Calculated properties

MgZn₅S₄Se₂ (#156) by BLYP -> electron effective mass 0.16 m₀
C₃H₅N₉ (#2) by HISS -> electron effective mass 1.96 m₀
Pb3STe2 (Immm), +3% biaxial strain in the (010) plane by HSE06 (remark: doubtful) -> electron effective mass 0.17 m₀
CuAlF₄ (#215), at 6 GPa by PBEsol -> electron effective mass 0.51 m₀
K₃InH₂F₄ (#12) by PBEsol -> electron effective mass 1.42 m₀
InGa4PAs4 (R3m), at 6 GPa by PBEsol -> electron effective mass 0.08 m₀
Se₂S (#4) by LDA -> electron effective mass 0.42 m₀
BaSrScSbO₆ (#146) by LDA -> electron effective mass 0.60 m₀
carbon disulphide (CS₂) (#136) by rVV10 (remark: doubtful) -> electron effective mass 1.04 m₀
AgGa₃AsPSe₂ (#3), P2-type ordering by PBEsol (remark: doubtful: the gap is so narrow that the bands may be inverted) -> electron effective mass 0.04 m₀
hexagonal cadmium(II) selenide, uniaxial strain ∥ [11̄00]: -2.4% by PBEsol -> electron effective mass 0.05 m₀ [observed: unstrained CdSe (P63mc): electron mass 0.13 m_e (mean value)]
wurtzite beryllia, uniaxially strained by -3.6% along [11̄00], zero transverse strain by HSE06 -> electron effective mass 0.60 m₀